Calculated properties

Calculations on orthorhombic ordered Mg0.5Zn0.5Te (Pmc21) with r²SCAN yield a mean atomic volume of 31.2 Å3/atom.
With DD-RSH-CAM, we obtain for rhombohedral CsAu2RhCl6 (R-3) a calculated smallest direct gap of 4.131 eV.
Calculations on trigonal MgHg5Se4Te2 (P3m1) (on the lattice of MgCd5Se4Te2) with GGA-PBEsol (remark: without LO-TO splitting) yield a highest Γ-point phonon frequency of 260 cm⁻¹.
With MACE-MPA-0 (machine-learned potential), we obtain for Zr2VFe3 (R-3m) (at 16 GPa) a mean atomic volume of 13.8 Å3/atom.